Te4Sb3AsI4 (Cm) | rVV10 | heat of formation: -0.38 eV/atom